First-principles data

Crystal  Case  Method  Remark  Surface reaction barrier starting from the adsorbed state [eV]
bare TiN(100) surface  reaction Ir(acac)3 → IrC5H7O2* + C5H7O2* + C5H7O2* (in which further bonds part too; Ir(acac)3 = tris(acetylacetonato)iridium), surface cell area 1.78 nm²  rev-vdW-DF2//r²SCAN+rVV10  r2SCAN+rVV10 missed its lab check on barriers; a structure isn't fully relaxed; the adsorbed molecule has a nearly broken bond  0.15